DFT results

r²SCAN predicts that Ti3Nb2Mo (space group P2_1/m) has an EFG V_zz (Mo) of -2.61 ×10²¹ V/m², an electric field gradient asymmetry η at the molybdenum nucleus of 0.90, a Mo quadrupolar coupling magnitude of 1.39 MHz and a highest-frequency Mo NQR line of 0.374 MHz.
r²SCAN predicts that LiCa2Zn2P3 (space group P6_3/mmc) has an EFG V_zz (Li) of 0.37 ×10²¹ V/m², an electric field gradient asymmetry η at the lithium nucleus of 0.00, a Li quadrupolar coupling magnitude of 0.362 MHz, a highest-frequency Li NQR line of 0.181 MHz, an EFG V_zz (Ca) of -0.41 ×10²¹ V/m² and an electric field gradient asymmetry η at the calcium nucleus of 0.00.
r²SCAN gives AgPtBr2F4 (space group C2/m) an EFG V_zz (F) of 23.3 ×10²¹ V/m² and an electric field gradient asymmetry η at the fluorine nucleus of 0.08.
r²SCAN predicts that AgAuZn14 (space group Amm2) has an EFG V_zz (Ag) of -3.74 ×10²¹ V/m² and an electric field gradient asymmetry η at the silver nucleus of 0.36.
r²SCAN gives Na2CaP4O12 (space group P4/nbm) an EFG V_zz (Na) of 1.81 ×10²¹ V/m², an electric field gradient asymmetry η at the sodium nucleus of 0.55, a Na quadrupolar coupling magnitude of 4.56 MHz, a highest-frequency Na NQR line of 2.39 MHz, an EFG V_zz (Ca) of 0.52 ×10²¹ V/m² and an electric field gradient asymmetry η at the calcium nucleus of 0.00.
r²SCAN predicts that SrCa2Pd3Pt6 (space group R-3m) has an EFG V_zz (Sr) of 5.44 ×10²¹ V/m², an electric field gradient asymmetry η at the strontium nucleus of 0.00, a Sr quadrupolar coupling magnitude of 40.1 MHz, a highest-frequency Sr NQR line of 6.69 MHz, an EFG V_zz (Ca) of 0.28 ×10²¹ V/m² and an electric field gradient asymmetry η at the calcium nucleus of 0.00.
r2SCAN+rVV10 gives NaSr2CeS4 (space group P2/m) an EFG V_zz (Na) of 0.118 ×10²¹ V/m², an electric field gradient asymmetry η at the sodium nucleus of 0.45, a Na quadrupolar coupling magnitude of 0.296 MHz and a highest-frequency Na NQR line of 0.153 MHz.
r²SCAN gives Sc3CoRu2Sn3 (space group P-62m) an EFG V_zz (Sn) of 12.8 ×10²¹ V/m² and an electric field gradient asymmetry η at the tin nucleus of 0.16.
r²SCAN predicts that Y4ScAg5 (space group P4/mmm) has an EFG V_zz (Sc) of 1.09 ×10²¹ V/m², an electric field gradient asymmetry η at the scandium nucleus of 0.00, a Sc quadrupolar coupling magnitude of 5.80 MHz and a highest-frequency Sc NQR line of 1.24 MHz.
r²SCAN gives MgAlO(AsO4) (space group C2/c) an EFG V_zz (Mg) of -3.56 ×10²¹ V/m², an electric field gradient asymmetry η at the magnesium nucleus of 0.62, a Mg quadrupolar coupling magnitude of 17.1 MHz, a highest-frequency Mg NQR line of 4.82 MHz, an EFG V_zz (Al) of -5.94 ×10²¹ V/m² and an electric field gradient asymmetry η at the aluminum nucleus of 0.21.
r2SCAN+rVV10 predicts that C12H12CuN2O6 (space group Cc) has an EFG V_zz (Cu) of -9.85 ×10²¹ V/m², an electric field gradient asymmetry η at the copper nucleus of 0.13, a Cu quadrupolar coupling magnitude of 52.4 MHz and a highest-frequency Cu NQR line of 26.3 MHz.
r²SCAN gives Ag2AuF6 (space group C2/c) an EFG V_zz (Ag) of 7.76 ×10²¹ V/m² and an electric field gradient asymmetry η at the silver nucleus of 0.41.
r2SCAN+rVV10 gives BiSn4Te5 (space group I4/m) an EFG V_zz (Bi) of -38.4 ×10²¹ V/m², an electric field gradient asymmetry η at the bismuth nucleus of 0.00, a Bi quadrupolar coupling magnitude of 392 MHz, a highest-frequency Bi NQR line of 65.3 MHz, an EFG V_zz (Sn) of -1.88 ×10²¹ V/m² and an electric field gradient asymmetry η at the tin nucleus of 0.91.
r2SCAN+U gives (VO)2P2O7 (space group Pbcn) an EFG V_zz (V) of 1.61 ×10²¹ V/m², an electric field gradient asymmetry η at the vanadium nucleus of 0.62, a V quadrupolar coupling magnitude of 2.02 MHz, a highest-frequency V NQR line of 0.416 MHz, an EFG V_zz (P) of 5.59 ×10²¹ V/m² and an electric field gradient asymmetry η at the phosphorus nucleus of 0.44.
r²SCAN gives Ba3In2TeO9 (space group P-3m1) an EFG V_zz (In) of 3.23 ×10²¹ V/m², an electric field gradient asymmetry η at the indium nucleus of 0.00, an In quadrupolar coupling magnitude of 60.4 MHz, a highest-frequency In NQR line of 10.1 MHz, an EFG V_zz (Te) of 0.95 ×10²¹ V/m² and an electric field gradient asymmetry η at the tellurium nucleus of 0.00.
r2SCAN+rVV10 gives NaSc3Br8 (space group Cmc21) an EFG V_zz (Na) of 0.30 ×10²¹ V/m², an electric field gradient asymmetry η at the sodium nucleus of 0.79, a Na quadrupolar coupling magnitude of 0.743 MHz and a highest-frequency Na NQR line of 0.408 MHz.